{"compound": "substitutional N at the O site in amorphous InGaZnO4", "system": "for E_F at the conduction band minimum and ½N2 and ½O2 reservoirs, at the oxygen site formerly bound to gallium at 1.89 and 1.89 Å and indium at 2.20 Å", "method": "DFT-r2SCAN", "remark": "a learned potential made the glass; not checked against measurements, and a related check on crystals missed; one site in one model", "formation energy (charge +1) [eV]": 4.94, "formation energy (charge -1) [eV]": 4.13}
{"compound": "amorphous SiO2 surface bearing 4.1 OH groups per nm²", "system": "isopropoxodimethylaluminium adsorbed on a full inhibitor layer of acetic acid (bound by AcOH + OH* → C2H3O2* + H2O; 3.4 per nm²), less one molecule per cell,, A = 1.45 nm², P = 10 Pa", "method": "transition-state theory on optB88-vdW//r²SCAN+rVV10", "remark": "not checked against measurements; one patch of a glass that a learned potential made; the slab has a lower form; with estimated vibrations", "log10 of the equilibrium fractional coverage by the intact molecule, ignoring reactions (250 °C)": -2.2}